DFT results

When one impact of a neutral 50 eV Ar atom on (100) face of TiN with no adsorbed species (incident at 55° from the normal, on a line that passes 1.89 Å from N at the top and 1.72 Å from Ti 0.2 Å below the top, slab at 0 K, depths below the host's highest atom, negative above it) is calculated with r2SCAN molecular dynamics (remark: one trajectory, not a mean), the E$_k$(projectile) at t = 26.1 fs is 46.35 eV, the E$_k$(projectile) at t = 30.5 fs is 43.57 eV, the E$_k$(projectile) at t = 43 fs is 25.62 eV, the E$_k$(projectile) at t = 60.7 fs is 20.24 eV, the E$_k$(projectile) at t = 86.8 fs is 21.02 eV and the E$_k$(projectile) at t = 106.1 fs is 21.08 eV.

When one impact of a neutral 50 eV Ar atom on hydroxylated monoclinic HfO2(001), with 7.6 bridging OH per nm², after adding 7.6 HF per nm² (incident along the normal, aimed at a point 0.1 Å from the highest Hf atom, on a line that passes 0.70 Å from F at the top and 1.99 Å from H at the top, slab at 0 K, depths below the host's highest atom, negative above it) is calculated with r2SCAN molecular dynamics (remark: the total energy wasn't well conserved; one trajectory, not a mean), the E$_k$(projectile) at t = 0.8 fs is 50.02 eV, the E$_k$(projectile) at t = 5 fs is 49.88 eV, the E$_k$(projectile) at t = 9.2 fs is 48.20 eV, the E$_k$(projectile) at t = 13.4 fs is 38.79 eV, the E$_k$(projectile) at t = 16.1 fs is 29.03 eV and the E$_k$(projectile) at t = 19.1 fs is 21.69 eV.

When one impact of a neutral 25 eV Ar atom on β-Si3N4(0001) with 6.0 NH2 and 6.0 NH per nm², after adding 5.3 HCl per nm² (incident along the normal, on a line that passes 1.56 Å from Cl 2.5 Å above the top and 0.60 Å from H 0.7 Å above the top, slab at 0 K, depths below the host's highest atom, negative above it) is calculated with r2SCAN molecular dynamics (remark: one trajectory, not a mean), the E$_k$(projectile) at t = 426.2 fs is 1.32 eV.

When one impact of a neutral 5 eV Cl atom on single-layer WS$_2$ nanosheet (normal incidence, aimed 0.1 Å from the highest W atom, path passing 1.77 Å from one top S and 1.80 Å from another, slab at 0 K, depth below the host's highest atom (negative above)) is calculated with r2SCAN molecular dynamics (remark: one trajectory, not a mean), the E$_k$(projectile) at t = 95.7 fs is 2.32 eV, the E$_k$(projectile) at t = 113.1 fs is 2.45 eV, the E$_k$(projectile) at t = 130.5 fs is 2.30 eV and the E$_k$(projectile) at t = 148.6 fs is 2.18 eV.

When one impact of a neutral 25 eV Ar atom on low-cristobalite SiO$_2$(101) carrying 4.9 non-geminal silanols per nm², with 2.5 HCl per nm² added (incident along the normal, aimed at a point 0.1 Å from the highest Si atom, on a line that passes 1.16 Å from H 0.5 Å above the top and 0.81 Å from O 0.1 Å below the top, slab at 0 K, depths below the host's highest atom, negative above it) is calculated with r2SCAN molecular dynamics (remark: the total energy wasn't well conserved; one trajectory, not a mean), the E$_k$(projectile) at t = 1.2 fs is 25.01 eV, the E$_k$(projectile) at t = 7.1 fs is 24.97 eV, the E$_k$(projectile) at t = 13 fs is 24.73 eV, the E$_k$(projectile) at t = 19 fs is 23.25 eV, the E$_k$(projectile) at t = 26.3 fs is 15.52 eV and the E$_k$(projectile) at t = 27.6 fs is 13.91 eV.

When one impact of a neutral 50 eV Ar atom on GaN(0001), with three Cl for every four top Ga atoms (incident along the normal, on a line that passes 1.65 Å from Cl 1.8 Å above the top and 1.91 Å from Cl 1.8 Å above the top, slab at 0 K, at the moment of the greatest force on the projectile) is calculated with r2SCAN molecular dynamics (remark: the total energy wasn't well conserved; one trajectory, not a mean), the E$_{kin}$ of the projectile is 7.09 eV.

We ran r2SCAN molecular dynamics on one impact of a neutral 25 eV Kr atom on single-layer MoS$_2$ nanosheet (θ = 0° from the surface normal, impact parameters b$_1$ = 1.44 Å and b$_2$ = 1.89 Å (both top-layer S), T$_{slab}$ = 0 K, depth = 0 at the topmost host atom, negative above) (remark: one trajectory, not a mean) and found that its E$_k$(projectile) at t = 1.3 fs is 25.03 eV, its E$_k$(projectile) at t = 9.8 fs is 24.91 eV, its E$_k$(projectile) at t = 18.5 fs is 24.02 eV, its E$_k$(projectile) at t = 27.4 fs is 20.53 eV, its E$_k$(projectile) at t = 37.6 fs is 12.89 eV and its E$_k$(projectile) at t = 54.3 fs is 4.25 eV.